With r2SCAN, we obtain for SnNb₂Ta (P4₂/mmc) a unscreened plasma energy of free electrons of 3.52 eV, a sunlight absorbed by an opaque piece of 41 %, a daylight through a 10 nm film of 19 % and a mean interband ε2 from 800 to 2500 nm of 42.

Calculations on Zn₂Ag₃Sr₃ (Cmcm) with r2SCAN yield a plasma frequency of 3.31 eV, a rms Fermi velocity of 4.41 ×10⁵ m/s, a resistivity times mean free path of 21.5 ×10⁻¹⁶ Ω m², a lowest plasma frequency of 2.52 eV, a highest plasma frequency of 3.87 eV and a resistivity times mean free path along best axis of 16.3 ×10⁻¹⁶ Ω m².